Computed values

Formula	System	Theory	Remark	O 1s core ionization energy (relative to the vacuum level of the surface with no adsorbate, calibrated using one experimental peak) [eV]	O 1s BE shift from the substrate signal [eV]
(101)-oriented α-cristobalite SiO2 with a single-silanol surface concentration of 4.9 × 10¹⁴ cm⁻²	O atom (in C6H17HfN2O2; bonded to O and Hf) of the adsorbed product of the step O-Hf(NEtMe)3* + H2O2 → O-Hf(NEtMe)2(OOH)* + HNEtMe (earlier: Hf(NEtMe)4 binds at O-H and loses NEtMe as HNEtMe), coverage 0.61 per nm²	PBEsol ΔSCF on r2SCAN+rVV10 geometries	its lab check passed, but had no case like this; the product may have lower forms; less sure, as electrons probably drifted into a level that the hole pulls down	537.50	-0.45